DFT results

Crystal & Space group & System & Functional & Remark & Result & measured \\
\hline
Pd$_2$AuZn$_3$ & P4/mmm, No. 123 & point defect $\mathrm{Au_{Pd}}^{0}$, cell size N$_{atoms}$ = 24 & DFT-LDA & - & density of states N(E) averaged over approximately E$_F$ ± 0.4 eV 0.302 states/eV per atom & - \\
Ti$_8$Mn$_2$Co$_3$Rh$_3$ & I4/mmm, No. 139 & - & DFT (PBEsol) & - & volume 13 Å³/atom & - \\
Ga$_4$PAs$_2$Sb & P$\bar{4}$m2, No. 115 & point defect $\mathrm{N_{As}}$, 1-in-8 replacement & HSE06 hybrid DFT & doubtful: it includes the strain energy of another functional's geometry & ΔE$_{sub}$ 1.6 eV & - \\
PdAu4Ag4 & I4/mmm & (001) surface, 6.0 Å film & HSEsol & doubtful & vacuum work function 4.7 eV & - \\
BaPdCuGa$_2$(1 1 0) & P4/nmm, No. 129 & t$_{film}$ = 10.9 Å & HSE06 hybrid DFT & - & vacuum work function 3.1 eV & - \\
MoPt$_3$Ni$_3$(0001) & P6$_3$/m, No. 176 & t$_{film}$ = 8.6 Å & r2SCAN meta-GGA & - & density of states N(E) averaged over approximately E$_F$ ± 0.2 eV 0.990 states/eV per atom & - \\
Ru7Co3 & P-6m2 & Ga substituting for Co (site 2 of 2), 16.7% Ga & r2SCAN meta-GGA & - & density of states N(E) averaged over approximately E$_F$ ± 0.4 eV 0.888 states/eV per atom; electron spin polarization in an energy window around E$_F$ -8.76 %; net spin magnetisation per cell 7.91 Bohr magnetons; maximum spin magnetic moment on a single atom 1.786 Bohr magnetons & - \\
Ta$_2$W$_2$Se$_5$Te$_3$ & P1, No. 1 & point defect $\mathrm{V_{Se}}^{0}$ (site 4 of 5), 24 atoms per supercell, pure elements as reference & rev-vdW-DF2 & - & ΔE$_f$ 3.0 eV & - \\
LiGaSi$_2$O$_6$ clinopyroxene(0 0 1) & C2/c, No. 15 & t$_{film}$ = 9.9 Å & MACE-MPA-0 (machine-learned potential) & - & surface energy per unit area 1.3 J/m2 & - \\
TaNb$_2$Mn$_3$ & P4/mmm, No. 123 & - & r2SCAN meta-GGA & - & lattice parameter a 3.049 angstrom; c-axis length 9.152 angstrom; D$_{calc}$ 10.37 g cm⁻³; average nearest-neighbour interatomic distance 2.640 angstrom; shortest interatomic contact 2.638 angstrom & - \\
Y$_4$PtGa$_3$ & Cm, No. 8 & point defect $\mathrm{Ga_{i}}^{0}$, cell size N$_{atoms}$ = 32 & DFT (PBEsol) & doubtful: it relaxed to a cell whose proportions differ from the given one's by over 8% & density of states N(E) averaged over approximately E$_F$ ± 0.4 eV 0.731 states/eV per atom & - \\
Ge$_2$Te$_3$ & R$\bar{3}$m, No. 166 & - & DFT (PBEsol) & - & volume 26 Å³/atom & - \\
In2GaAs2Sb & P1 & Zn substituting for Ga (next to 3 As and 1 Sb), 1 in 6 & r2SCAN meta-GGA & - & ΔE$_{sub}$ 0.5 eV & - \\
Sr2Ca2Pt2Pd & R3m & - & DFT (PBEsol) & - & E$_{form}$ -0.7 eV per atom & - \\
Cs$_2$Tl$_3$Cl$_5$(1 0 0) & C2/m, No. 12 & t$_{film}$ = 20.0 Å & DFT (PBEsol) & - & E$_{vac}$ − E$_{CBM}$ 2.3 eV & - \\
Ag$_9$ZnAl$_2$ & P4/mmm, No. 123 & point defect $\mathrm{Pd_{Ag}}$ (site 3 of 4), 1-in-18 replacement & r2SCAN meta-GGA & - & average distance from the impurity site to the 12 nearest atoms 2.846 angstrom; ΔV$_{atom}$/V$_{atom}$ -0.918 % & - \\
Zr$_3$ZnN & Cmcm, No. 63 & - & r2SCAN+rVV10 & - & volume 17 Å³/atom & - \\
Pd$_7$Ag$_6$(10$\bar{1}$1) & R$\bar{3}$m, No. 166 & t$_{film}$ = 13.3 Å & HSE06 hybrid DFT & doubtful: it includes the strain energy of another functional's geometry & surface energy per unit area 1.0 J/m2 & - \\
CdSiP$_2$ chalcopyrite & - & - & SevenNet-0 (machine-learned potential) & - & incompressibility 69 GPa & bulk modulus 97 GPa (chalcopyrite) \\
Zr$_2$AuZn(1 1 0) & P4/mmm, No. 123 & t$_{film}$ = 6.6 Å & HSE06 hybrid DFT & - & vacuum work function 3.8 eV & - \\
CsNaSe & P4/nmm, No. 129 & point defect $\mathrm{V_{Na}}^{0}$, cell size N$_{atoms}$ = 24 & DFT (PBEsol) & doubtful: the moment doesn't fit the electron count, so bands are partly filled on this k-mesh & net spin magnetisation per cell 0.801 Bohr magnetons; maximum spin magnetic moment on a single atom 0.126 Bohr magnetons & - \\
AgCu$_9$(1 0 1) & P4/m, No. 83 & t$_{film}$ = 12.2 Å & r2SCAN meta-GGA & - & vacuum work function 4.4 eV & - \\
La$_6$PS$_5$(0 1 0) & C2/m, No. 12 & t$_{film}$ = 6.2 Å & DFT (PBEsol) & - & surface energy per unit area 1.1 J/m2 & - \\
Cu$_2$Al$_2$STe$_3$ & C2, No. 5 & - & DSH & - & computed E$_g$ 2.3 eV & - \\